Simulation summary

| crystal | symmetry | case | theory | remark | result |
|---|---|---|---|---|---|
| α-PtNa2O3 | C2/c | calculated at 600 K | DFT (r2SCAN) | - | frequency below which heat is carried in 100 nm grains (50%) 90 cm-1; frequency below which heat is carried in 100 nm grains (90%) 189 cm-1 |
| SrCo2As2O8 | P-1 | - | r2SCAN+U | - | nearest neighbours (As–O) 1.66 Å; nearest neighbours (Co–O) 2.01 Å; nearest neighbours (Sr–O) 2.53 Å |
| InCdAgSe3 | Cm | - | r2SCAN with spin–orbit coupling | The undoped crystal's own electrons and holes change the coefficient by 10 μV/K or more up to 10¹⁸ per cm³ at 300 K, up to 10¹⁹ at 600 K and up to 10²⁰ at 900 K, and the second set's often at heavier doping and lower temperature too. Those values, of which some even have their sign reversed, hang on the gap, and on giving electrons and holes the same relaxation time. r2SCAN usually makes a gap too narrow. HSE06 gives these bands a gap of 0.71 eV | undoped carriers of each sign (300 K) 9.4e+16 per cm³; undoped carriers of each sign (600 K) 1.8e+18 per cm³; undoped carriers of each sign (900 K) 6.5e+18 per cm³ |
| BeZn3Te4 | P-43m | free holes | r2SCAN with spin–orbit coupling | - | Seebeck coefficient at 600 K (doping 1e+18 per cm³) 557 μV/K; Seebeck coefficient at 600 K (doping 1e+19 per cm³) 360 μV/K; Seebeck coefficient at 600 K (doping 1e+20 per cm³) 177 μV/K; Seebeck coefficient at 600 K (doping 1e+21 per cm³) 60 μV/K |
| Na5UO6 | C2/m | - | DFT (r2SCAN) | - | rms displacement along one axis at 298 K (Na) 0.123 Å; rms displacement along one axis at 298 K (U) 0.069 Å; rms displacement along one axis at 298 K (O) 0.095 Å |
| SrBaGeO4 | P2_12_12_1 | - | DFT (r2SCAN) | - | rms displacement along one axis at 0 K (Ba) 0.039 Å; rms displacement along one axis at 0 K (Sr) 0.040 Å; rms displacement along one axis at 0 K (Ge) 0.036 Å; rms displacement along one axis at 0 K (O) 0.066 Å |
| BiLaOSe2 | P4/nmm | electrons in the conduction band | r2SCAN with spin–orbit coupling | The undoped crystal's own electrons and holes change the coefficient by 10 μV/K or more up to 10¹⁹ per cm³ at 600 K and up to 10¹⁹ at 900 K, and the second set's often at heavier doping and lower temperature too. Those values hang on the gap, and on giving electrons and holes the same relaxation time. r2SCAN usually makes a gap too narrow. HSE06 gives these bands a gap of 0.44 eV | Seebeck coefficient at 300 K (doping 1e+18 per cm³) -436 μV/K; Seebeck coefficient at 300 K (doping 1e+19 per cm³) -240 μV/K; Seebeck coefficient at 300 K (doping 1e+20 per cm³) -69 μV/K; Seebeck coefficient at 300 K (doping 1e+21 per cm³) -21 μV/K |
| ZnBeTe2 | I-42d | - | r2SCAN and r2SCAN+rVV10 | signs depend on the cell's orientation | Pockels coefficient (r63) -1.84 pm/V; Pockels coefficient (r41) -1.61 pm/V |
| quartz-type BPO4 | P3121 | at 600 K | DFT (r2SCAN) | - | frequency below which heat is carried (50%) 115 cm-1; frequency below which heat is carried (90%) 367 cm-1 |
| BeZn3S4 | P-43m | - | DFT (r2SCAN) | - | electronic permittivity 5.32; ionic permittivity 2.97; refractive index 2.31; birefringence 0.000; reflectance below the gap 0.156; electronic polarisability 20.5 Å³ per formula unit |
| calcite-type ScBO3 | - | electrons in the conduction band | r2SCAN with spin–orbit coupling | - | Seebeck coefficient at 600 K (doping 1e+18 per cm³) -737 μV/K; Seebeck coefficient at 600 K (doping 1e+19 per cm³) -539 μV/K; Seebeck coefficient at 600 K (doping 1e+20 per cm³) -343 μV/K; Seebeck coefficient at 600 K (doping 1e+21 per cm³) -160 μV/K |
| ZnCN2 | I-42d | - | hybrid DFT (HSE06) | - | electronic permittivity 3.32; refractive index 1.82; birefringence 0.431; reflectance below the gap 0.085; electronic polarisability 5.44 Å³ per formula unit |